First-principles data

Compound  Symmetry  Theory  Mean net atomic charge of Tl from Bader analysis [e]  Mean net atomic charge of Hg from Bader analysis [e]  Mean net atomic charge of In from Bader analysis [e]  Mean net atomic charge of Br from Bader analysis [e]
Br4 Hg2 In1 Tl1  P1, no. 1  r2SCAN+rVV10  0.66  0.03  1.43  -0.54